First-principles data

compound  space group  system  functional  remark  result  measured
cubic BaCl2  Fm-3m  -1.5% uniaxial strain along [001]  PET-MAD-S 1.6 (machine-learned potential)  -  E_strain 0.929 meV/atom; tension-positive uniaxial stress -0.619 GPa  -
ordered Hf0.5Ti0.5Si  Cmmm  -  revTPSS  doubtful: it includes the strain energy of another functional's geometry  formation energy -0.6 eV atom⁻¹  -
GdMn4Al8  I4/mmm  -  PBE+U  -  unit-cell edge length a 8.861 angstrom; c lattice constant 5.047 angstrom  a = 8.887, c = 5.119 Å (CeMn4Al8 type)
ordered In1.5Ga0.5O3  R3  +1.5% biaxial strain in the (0001) plane, other dimensions held  RPBE  -  conduction-band effective mass 0.16 m₀  -